Simulation summary

At the r2SCAN shifted to the HSE06 gap level, KCuSe (space group P6₃/mmc) shows a calculated onset above band gap of 0.00 eV, an onset of direct absorption at 10 per μm of 2.35 eV, a direct absorption at 589 nm of 7.2 per μm and an efficiency of an ideal solar cell 0.5 μm thick by direct absorption of 33.1 %.

According to r2SCAN+rVV10 shifted to the HSE06 gap, Rb3Ce2InSe6 (space group C2/m) has a calculated onset above band gap of 1.65 eV, an onset of direct absorption at 10 per μm of 4.16 eV, a direct absorption at 589 nm of 0.00 per μm and an efficiency of an ideal solar cell 0.5 μm thick by direct absorption of 4.6 %.

According to r2SCAN+rVV10 shifted to the HSE06 gap, CuS₂Br (space group P2₁/c) has a calculated onset above band gap of 0.08 eV, an onset of direct absorption at 10 per μm of 2.04 eV and an efficiency of an ideal solar cell 0.5 μm thick by direct absorption of 25.8 %.

According to r2SCAN+rVV10 shifted to the HSE06 gap, NbSeCl₃ (space group P2/c) has a calculated onset above band gap of 0.36 eV, an onset of direct absorption at 10 per μm of 3.09 eV, a direct absorption at 589 nm of 0.28 per μm and an efficiency of an ideal solar cell 0.5 μm thick by direct absorption of 13.5 %.

According to r2SCAN shifted to the HSE06 gap, NdOsH5 (space group Cmcm) (remark: 4f levels left out) has a calculated onset above band gap of 0.06 eV, an onset of direct absorption at 10 per μm of 2.61 eV, a direct absorption at 589 nm of 0.00 per μm and an efficiency of an ideal solar cell 0.5 μm thick by direct absorption of 11.3 %.

At the r2SCAN shifted to the HSE06 gap level, Pr₂Mn₂O₃Se₂ (space group I4/mmm) (remark: 4f levels left out) shows a calculated onset above band gap of 0.63 eV, an onset of direct absorption at 10 per μm of 3.13 eV, a direct absorption at 589 nm of 0.00 per μm and an efficiency of an ideal solar cell 0.5 μm thick by direct absorption of 2.5 %.

At the r2SCAN+rVV10 shifted to the HSE06 gap level, BaAu₂SnS₄ (space group C222₁) shows a calculated onset above band gap of 0.39 eV, an onset of direct absorption at 10 per μm of 2.75 eV, a direct absorption at 589 nm of 2.2 per μm and an efficiency of an ideal solar cell 0.5 μm thick by direct absorption of 18.3 %.

According to r2SCAN+U shifted to the HSE06 gap, Mn₆O₇F₅ (space group P1) has a calculated onset above band gap of 0.16 eV, an onset of direct absorption at 10 per μm of 2.93 eV, a direct absorption at 589 nm of 0.00 per μm and an efficiency of an ideal solar cell 0.5 μm thick by direct absorption of 16.9 %.